PET-OMat-S (machine-learned potential) predicts that In$_{4}$Sn$_{4}$BiSb$_{3}$ (indium tin bismuth antimonide) (space group P$\bar{4}$3m) has a compression modulus of 33 GPa. MACE-MPA-0 (machine-learned potential) predicts that RuCoNiAl intermetallic (space group I$\bar{4}$m2) has a compression modulus of 190 GPa. PET-MAD-S 1.6 (machine-learned potential) predicts that AgCd$_{2}$AlSe$_{4}$ (silver cadmium aluminum selenide) (space group I$\bar{4}$2m) has a compression modulus of 51 GPa. DFT (r2SCAN) predicts that CdTa2O6 (space group C2/m) has a compression modulus of 121 GPa. PET-OMat-S (machine-learned potential) predicts that Zr2RhAu6 (space group C2/m) has a compression modulus of 143 GPa. PET-OMat-S (machine-learned potential) predicts that Hf$_{2}$ZrC$_{2}$N (space group P$\bar{3}$m1) has a compression modulus of 236 GPa. PET-OMAD-S (machine-learned potential) gives Ga$_{4}$AlPSb$_{4}$ (space group Imm2) a compression modulus of 53 GPa. DFT-PBEsol gives Hf$_{2}$Ti$_{4}$In$_{3}$ intermetallic (space group C2/m) a compression modulus of 112 GPa.